Calculated properties

AuSiF6 (space group P-1), at 300 K by r²SCAN+rVV10 -> κ_L,a 4.7 W/m·K, lattice thermal conductivity along the b axis 3.0 W/m·K, κ_lat (c axis) 4.4 W/m·K
interface between ScAs and Cd2SeTe (110) by r²SCAN with HSE06 band edges (remark: this method failed a lab check: a barrier's change between two contacts on one III–V crystal; this method failed a lab check: a barrier's change between two nitrides or other such compounds on Si or Ge) -> n-type Schottky barrier -0.18 eV